First-principles data

With r2SCAN+rVV10, we obtain for tetragonal (P42/nmc) ZrO2 with La on 12.5% of the cation sites and compensating vacancies on 3.12% of the O sites (stress-free, one quasi-random Zr28La4O62 cell) (remark: this method missed its lab check) a mean static permittivity (at fixed strain) of 40.7, a lowest principal static permittivity (at fixed strain) of 25.1, a middle principal static permittivity (at fixed strain) of 38.7 and a highest principal static permittivity (at fixed strain) of 58.3.
With rev-vdW-DF2, we obtain for the dissociation of adsorbed CHC(O)CHCC(C)CC into adsorbed CCC(C)CCHC(C)O and H on Ru(101̄1) (remark: this method missed its lab check) an activation barrier from the adsorbed reactant of 0.63 eV.
Calculations on the GeH(GeH₃)₂-H + HO₂⁻ reaction (aqueous Ge–H oxidation, Ge cluster model) (oxidation by a one-step mechanism, 1 mol dm⁻³ etchant, 6 explicit water molecules added) with ωB97M-V/C-PCM//B3LYP-D4 (remark: this method missed its lab check; probably too high, as this functional overestimates saddles with a long O-O bond; ωB97M-V's barriers for Ge and SiGe are far above those from measured etch rates) yield a Gibbs energy barrier at 25 °C (largest rise from the reactants or any minimum reached first) of 149.2 kJ/mol and a log10 of the Eyring rate per bond in s⁻¹ (25 °C, 1 mol/L of etchant) of -13.4.
Calculations on an isolated neutral Mg–Mo atom pair (lowest state found, repulsive part of V(R), classical collision of moving Mo with stationary Mg, lab-frame projectile energy) with scalar-relativistic r2SCAN (remark: not checked against measurements) yield a nuclear stopping cross section (at 495 eV) of 588 eV Å², a nuclear stopping cross section (at 1484 eV) of 995 eV Å², a nuclear stopping cross section (at 4948 eV) of 1600 eV Å² and a nuclear stopping cross section (at 14843 eV) of 2270 eV Å².
Calculations on an O atom (bonded to 2 In, 1 Ga and 1 Zn; 3.86 Å from the defect) at interstitial H (charge -1; as a hydroxyl; nearest metals Zn at 2.4 Å, Zn at 2.5 Å, In at 2.6 Å, Zn at 3.0 Å and Ga at 3.4 Å) in non-crystalline InGaZnO₄ with r²SCAN (remark: such values missed their lab check; a learned potential made the glass; metals trap two of the electrons, and in HSE06 such forms are almost never as stable as charge +1) yield a quadrupole coupling C_Q of ¹⁷O of -2.03 MHz and a field-gradient asymmetry η of 0.84.
With ωB97M-V//r2SCAN+rVV10 with a CCSD(T) cluster correction, we obtain for the reaction SiH4(g) + H* → SiH3* + H2(g) (exchange with a surface group; the molecule's Si atom gives one of its own H atoms to the leaving group, and takes the surface's) at a surface Si atom on biaxially strained H-covered Si(001)-(2×1), ε = −1.5% (2.29 nm² simulation cell) (remark: not checked against measurements) an activation barrier (from the adsorbed state) of 2.62 eV, a transition-state energy (relative to the separated reactants) of 2.37 eV, a reverse barrier (from the adsorbed products) of 2.56 eV and an overall barrier (largest rise from any state to a later one, desorption included) of 2.62 eV.
With transition-state theory on optB88-vdW//r2SCAN+rVV10 (no better than guessing on published processes), we obtain for the initial uptake of (1-ethyl-1,4-cyclohexadiene)(ethylbenzene)ruthenium with no inhibitor on bare Mo(110) as against amorphous SiO₂ with 4.1 × 10¹⁴ OH/cm² (under 10 Pa of precursor) (remark: r2SCAN+rVV10 missed its lab check on sticking probabilities; first steps on ideal surfaces, not a film's selectivity; one patch of a glass that a learned potential made; the limits are for a further step that takes 1 s or no time; the reference surface relaxed to a lower form; the slab has a lower form; this approach missed its lab check on selectivity; uptake on Mo(110) may be too high; uptake on SiO2 is rough) a lower limit of log10 of the uptake rate on Mo(110) over that on SiO2 (250 °C) of 0.0, a lower limit of log10 of the uptake rate on Mo(110) over that on SiO2 (350 °C) of 0.0, a upper limit of log10 of the uptake rate on Mo(110) over that on SiO2 (250 °C) of 4.6 and a upper limit of log10 of the uptake rate on Mo(110) over that on SiO2 (350 °C) of 5.8.
Calculations on the electron-induced cleavage of a free Pd(CO)₃ molecule into neutral Pd(CO)₂, the CO⁺ fragment ion and 2 outgoing electrons with r2SCAN-D4//ωB97X-D3(BJ) (remark: not checked against measurements) yield a thermochemical threshold energy at 0 K of 14.79 eV.
With HSE06 on r2SCAN geometries, we obtain for a Zn atom (bonded to 4 O; 3.61 Å from the defect) at interstitial H (charge +1; as a hydroxyl; nearest metals Ga at 2.3 Å, Ga at 2.5 Å, Zn at 2.7 Å, Ga at 3.3 Å and In at 3.3 Å) in amorphous InGaZnO_x (In/Ga/Zn molar ratio 2/1/2) (remark: such values missed their lab check; a learned potential made the glass; includes a lasting rearrangement of the glass) a quadrupole coupling C_Q of ⁶⁷Zn of 17.7 MHz.
With r2SCAN+rVV10, we obtain for the reaction Si-O + CH3OH → Si-OCH3 + H-O of one molecule with one Si-O bond in glassy SiO₂ (representative scissile bond of 1.61 Å, attacked Si center 4-fold coordinated by O, departing O 2-fold by Si with a bond angle of 158°) (remark: not checked against measurements; a learned potential made the glass) an energy of the molecule beside the bond before it reacts (relative to the free gas and the empty glass) of -0.33 eV.
Calculations on the fragmentation of surface-bound SiN into adsorbed N and Si atoms on the Si-terminated (011) facet of PtSi (Miller indices for b < a < c) with optB88-vdW//rev-vdW-DF2 (remark: the same calculation in rev-vdW-DF2 missed its lab check; the surface itself rearranges) yield an activation barrier from the adsorbed reactant of 1.25 eV.
With harmonic transition-state theory on optB88-vdW//rev-vdW-DF2, we obtain for Si₂H₆* + F* → SiH₃SiH₂* + HF* on Mo(110) predosed to 10.7 F per nm² (periodic surface cell of 1.12 square nanometres) (remark: the same calculation in rev-vdW-DF2 missed its lab check on clean surfaces' barriers; the layer rearranges into a higher form than its reference, and a lower one may exist; an adsorbed state may be short-lived; it may split as it lands; the layer has a lower arrangement that the search missed; a lower minimum lies just before the saddle) a log10 of the forward rate constant in s⁻¹ (200 °C, per site at unit coverages) of 1.4, a log10 of the forward rate constant in s⁻¹ (300 °C, per site at unit coverages) of 3.3 and a log10 of the forward rate constant in s⁻¹ (400 °C, per site at unit coverages) of 4.7.